Computed values

monoclinic ordered Sn<sub>0.2</sub>Ge<sub>0.8</sub>Se<sub>0.2</sub>Te<sub>0.8</sub> (space group Cm, monoclinic), neutral Te vacancy defect (Vac<sub>Te</sub>) (site 2 of 4), 30-site supercell by rVV10 -> calculated gap between filled and empty levels 0.000 eV
monoclinic ScGaInN<sub>3</sub> (space group Pm, monoclinic) by DFT-PBEsol (remark: doubtful) -> mean electron effective mass 0.30 m_e